Computed values

Crystal; Functional; Remark; Result
a single Al adatom on Ru(0001); transition-state theory on RPBE with r²SCAN+rVV10's prefactor; "the same calculation in r2SCAN+rVV10 missed its lab check on barriers; only a scale, as the barrier is under 3 kT"; rate constant k_hop(400 °C) per path, easiest direction 2e+11 s⁻¹
a single Mo adatom on W(110); transition-state theory on r²SCAN+rVV10; this method missed its lab check on barriers; "rate constant k_hop(25 °C) per path, easiest direction 0.033 s⁻¹; rate constant k_hop(100 °C) per path, easiest direction 19 s⁻¹; rate constant k_hop(250 °C) per path, easiest direction 27000 s⁻¹; rate constant k_hop(400 °C) per path, easiest direction 1.5e+06 s⁻¹"
a single Mo adatom on Cu(100) with Ir in a quarter of its top layer; transition-state theory on PBEsol with r²SCAN+rVV10's prefactor; "not checked against measurements; the adatom is metastable, as it's lower once it enters or rearranges the surface; functionals disagree on its spin; the added element's arrangement is assumed"; "rate constant k_hop(25 °C) per path, easiest direction 0.0011 s⁻¹; rate constant k_hop(100 °C) per path, easiest direction 1.8 s⁻¹; rate constant k_hop(250 °C) per path, easiest direction 8600 s⁻¹; rate constant k_hop(400 °C) per path, easiest direction 940000 s⁻¹"
isolated Cu adatom on 2 ML of pseudomorphic Ti on Ta(110); transition-state theory on RPBE with PBEsol's prefactor; "not checked against measurements; the added element's arrangement is assumed"; "rate constant k_hop(25 °C) per path, easiest direction 1e+09 s⁻¹; rate constant k_hop(100 °C) per path, easiest direction 4.6e+09 s⁻¹; rate constant k_hop(250 °C) per path, easiest direction 2.6e+10 s⁻¹; rate constant k_hop(400 °C) per path, easiest direction 6.6e+10 s⁻¹"